Simulation summary

Mn-Pt-Ag-Sn compound MnPtAgSn [F$\bar{4}$3m] by MACE-MPA-0 (machine-learned potential) → elastic constant C$_{11}$ 124.3 GPa, elastic constant C$_{12}$ 125.6 GPa, elastic constant C$_{44}$ 51.53 GPa
SnS$_2$ (stannic sulfide), atomically thin sheet, ε$_{biax}$ = +0.75% in plane by HSE06@PBE → theoretical smallest valence-to-conduction band gap at the same k-point 2.709 eV
Na$_2$AuP (sodium gold phosphide) [Cmcm] by DFT-PBE → mean atomic volume 22.1 A^3/atom
BAl3P2As2 [P3m1] by DFT-PBEsol → bulk modulus B 87 GPa
Si$_2$CGe [P3m1] by SCAN → density of states within about 0.4 eV of the Fermi energy 0.179 states/eV per atom
CdHgSSe [P3m1] by MACE-MPA-0 (machine-learned potential) → bulk modulus B 43 GPa
Sr3Zr2SnO9 [P4/mmm], on the lattice of Sr3Ti2SnO9 by hybrid DFT (HSE06) → theoretical smallest valence-to-conduction band gap at the same k-point 5.500 eV
BaCaZr$_2$O$_6$ (barium calcium zirconium oxide) [Amm2] by DFT-PBEsol → theoretical E$_{gap}$ 3.35 eV
2H-gold, ε$_{biax}$ = +0.8% in the (11$\bar{2}$0) plane by DFT-PBE (remark: without LO-TO splitting) → ω$_{max}$(Γ) 129 cm⁻¹
Ge$_2$BiSbS$_5$ [Cm], -1.5% uniaxial strain parallel to [001] by DFT-PBEsol (remark: doubtful: the gap is so narrow that the bands may be crossed or inverted) → theoretical smallest valence-to-conduction band gap at the same k-point 0.229 eV
W$_3$AgS$_3$ (tungsten silver sulfide) [P6$_3$/m] by DFT (LDA) → mean atomic volume 16.8 A^3/atom
MgGeFe$_4$O$_8$ [F$\bar{4}$3m], ISPIN = 1 by DFT-PBEsol (remark: doubtful) → total energy with respect to the ferromagnetically initialised solution 231.4 meV per Fe atom